| crystal | symmetry | case | theory | remark | result |
|---|---|---|---|---|---|
| hydroxylated hexagonal La2O3(0001), with 10.0 OH per nm² | - | reaction O-H* + HfCp(NMe2)3 → O-Hf(C5H5)(NMe2)2* + HNMe2 (first ligand exchange), periodic cell with a 1.20 nm² cross section | RPBE//r2SCAN+rVV10 | not checked against measurements; includes a rearrangement of the surface | pre-reaction adsorption energy (negative = energetically favorable) 1.37 eV |
| bulk SiGe (F-43m) in which 3.12% of the silicon sites are occupied by magnesium (impurity density 7.3×10²⁰ cm⁻³) | - | ordered alloy, neutral dopants in a periodic supercell, undoped r2SCAN lattice parameters, without SOC | TASK on r2SCAN geometries | the same calculation in HSE06 missed its lab check | calculated doped-minus-undoped band gap difference using the host-like band edges -0.207 eV |
| B-doped silica glass with B/Si = 4/15 (simulated as Si$_{30}$B$_8$O$_{72}$) | - | one HF molecule, at one cell's bottleneck, in a ring of 8 Si, 2 B and 10 O atoms, centred 2.1 Å from the nearest atom of the undisturbed glass, closest contact H to O 1.46 Å, at the transition state | r2SCAN+rVV10 | the glass is a bond-switching model | molecular Bader charge -0.05 e; molecular bond length d 0.957 Å; maximum displacement magnitude among the glass matrix atoms 0.32 Å; host strain energy 0.32 eV |
| extra iridium atom in a borosilicate glass with four B to 15 Si atoms | - | lowest-energy site per supercell, averaged over supercells | PBEsol on r2SCAN geometries | not checked against measurements; the glass is a bond-switching model | trap level E$_t$ − E$_v$ (+1/+2) 0.55 eV; trap level E$_t$ − E$_v$ (0/+1) 2.09 eV; trap level E$_t$ − E$_v$ (-1/0) 3.39 eV |
| CH$_2$CHCCH(ads) → CH$_2$CHCC(ads) + H(ads) on Al-terminated Ni$_2$Al$_3$(10$\bar{1}$1) | - | - | r2SCAN+rVV10//rev-vdW-DF2 | the same calculation in rev-vdW-DF2 missed its lab check | activation barrier relative to the adsorbed reactant 1.61 eV; transition-state energy referenced to the vapor-phase reactant -2.32 eV |
| ruthenium substituted for aluminum at the coincidence-site-lattice (CSL) interface of Al$_3$Sc(111) and Ti(0001) | - | solute coverage 1 atom per 0.87 nm², 1:4 coincidence cell, 0° rotation, Ti strained -1.6% and -1.6% | DFT (r2SCAN) | not checked against measurements; an idealized interface, with no sites tried inside the Ti | E$_{seg}$,min (from a substitutional site in bulk Al$_3$Sc, negative if bound) 0.20 eV |
| clean Cu$_2$O(111) with adsorbed NO | - | coverage 0.81 × 10¹⁴ cm⁻², molecular state | rev-vdW-DF2//r2SCAN+rVV10 | not checked against measurements; distant slab atoms move, so it may depend on the cell's size; the surface is metastable, as it has a lower form | adsorption energy, defined as E(adsorbate/surface) − E(surface) − E(free adsorbate) -1.24 eV |
| amorphous In-Ga-Zn oxide (In:Ga:Zn = 1:4:1) | - | Ga atom (bonded to 4 O; 2.93 Å from the defect) at an O vacancy holding two H (charge +2; as one H on metal and a hydroxyl; the missing O was bonded to 2 Ga and 1 Zn; nearest metals Ga at 1.9 Å, Ga at 2.2 Å, Zn at 2.6 Å, Ga at 3.0 Å and Ga at 3.6 Å) | DFT (r2SCAN) | not checked against measurements; a learned potential made the glass; without the cell's charged background, about 0.2 eV higher per unit of positive charge; with the core hole its sign may differ | Ga 1s XPS binding energy shift (initial-state approximation) referenced to the mean of all Ga sites in the defect-free film -0.04 eV; Ga 1s binding energy shift without final-state effects, relative to the same atom in the absence of the defect 0.13 eV |
| GaAlSb2 | P-4m2 | Pt on Ga's site, an ordered alloy | r2SCAN+rVV10 with HSE06 band edges | spin-orbit coupling matters here, and is left out; less sure for a partly filled d or f shell; a charge may not be stable | trap level E$_t$ − E$_v$ (-2/-1) 0.99 eV; trap depth E$_c$ − E$_t$ (-2/-1) 0.10 eV |
| CH$_3$OH* → CH$_3$O* + H* on Mo(110) already carrying 2.9 × 10¹⁴ (CH$_3$)$_3$CN/cm² | - | simulation cell of 1.75 nm² in the surface plane | harmonic transition-state theory on RPBE//rev-vdW-DF2 | - | log10 of the reverse reaction rate per site in s⁻¹ at unit coverages and 300 °C -0.2 |
| hydroxylated (101) face of α-cristobalite (SiO$_2$) bearing 4.9 Q³ silanols per nm² | - | etch step (*CH2)2(*O)SiF + H(g) → (*CH2)2SiF• + *OH (H• breaking the Si-O back bond, from the O side; CH2 in place of two of the site's O neighbours), periodic slab with a lateral area of 1.63 nm² | r2SCAN+rVV10 | - | zero-point energy correction to the barrier relative to the adsorbed reactant 0.02 eV; ΔZPE (separated reactants → TS) 0.05 eV; ZPE correction to E$_{ads}$ (before reaction) 0.03 eV; change in zero-point energy from the separated reactants to the product 0.22 eV |
| gaseous Mn(OAc)2 | - | name: bis(acetato)manganese | binary-encounter-Bethe (BEB) theory on G0W0 levels//ωB97X-D3(BJ) | not checked against measurements | electron-impact total ionization cross section (TICS) at 12 eV 0.275 Å²; electron-impact total ionization cross section (TICS) at 15 eV 1.60 Å²; electron-impact total ionization cross section (TICS) at 20 eV 5.19 Å²; electron-impact total ionization cross section (TICS) at 30 eV 11.0 Å²; electron-impact total ionization cross section (TICS) at 50 eV 16.6 Å²; electron-impact total ionization cross section (TICS) at 70 eV 18.5 Å² |